Simulation summary

Crystal  Space group  Case  Functional  Remark  Result
intermetallic Cs3RbK2Bi2  #156  neutral F at an interstitial site, 32 atoms per supercell  DFT-PBEsol  -  largest atomic shift in the host crystal 0.613 Å
S2Se4Sn2Zr  #8  -  r2SCAN+D3(BJ)  -  V/N 25.3 A^3/atom
beta-sodium azide  -  P atom occupying a N lattice site (4-fold site), 1 of 39 replaced  SevenNet-0 (machine-learned potential)  -  substitution energy 1.98 eV
Fe2AlGe  P4/mmm  Ru substituting for Fe, 1 in 16  DFT-PBEsol  doubtful  total spin magnetic moment of the cell 0.000 μ_B
tantalum cobalt nickel silicide (TaCoNiSi3)  #160  (11-20) surface, d_slab = 3.9 Å  DFT (r2SCAN)  -  DOS near E_F (about ±0.2 eV) 0.493 states/eV per atom
B2LuO6Sc  #148  neutral Lu-site vacancy, 40 atoms per supercell  DFT-PBEsol  -  total spin magnetic moment of the cell 2.995 μ_B; maximum local spin moment 0.192 μ_B
intermetallic In5Sn6(110) surface  #12  d_slab = 10.8 Å  DFT-PBEsol  -  DOS near E_F (about ±0.2 eV) 0.449 states/eV per atom
BaAl2Se4  Cccm  -  r2SCAN+D3(BJ)  -  calculated electronic band gap 3.56 eV
Ge6SSeTe4  Pm  neutral Se-on-Ge antisite (next to 1 S), 24-atom cell  BEEF-vdW  -  calculated E_gap (HOMO-LUMO) 0.129 eV
cesium barium iodide (Cs2BaI4)  #12  neutral Cs-site vacancy, 28 atoms per supercell  hybrid DFT (HSE06)  doubtful  total spin magnetic moment of the cell 1 μ_B
Ag3AuSn  Cm  -  DFT-PBEsol  -  DOS near E_F (about ±0.4 eV) 0.281 states/eV per atom; Voigt–Reuss–Hill shear modulus 27.41 GPa; Hill Young's modulus E_H 76.06 GPa; ν (Hill average) 0.388; longitudinal sound velocity v_l (polycrystalline) 3.544 km/s; isotropic aggregate V_S 1.519 km/s
barium silver iodide (BaAgI3)  #12  neutral Ba-site vacancy, 30 atoms per supercell  SOGGA  doubtful  total spin magnetic moment of the cell 0.211 μ_B; maximum local spin moment 0.079 μ_B
intermetallic Y2ScIn2(100) surface  #127  d_slab = 15.6 Å  r2SCAN+D3(BJ)  -  E_vac − E_F 3.41 eV
MnI4  P-1  -  hybrid DFT (HSE06)  doubtful  calculated widest band gap in the vicinity of the Fermi level 0.222 eV; calculated E_gap (HOMO-LUMO) 0.222 eV
A15 Nb3Al  Pm-3n  -  AM05  -  DOS near E_F (about ±0.4 eV) 1.290 states/eV per atom
Al4As4GaP(100) surface  #44  d_slab = 6.0 Å  HSE12s+SOC  -  calculated electronic band gap 0.93 eV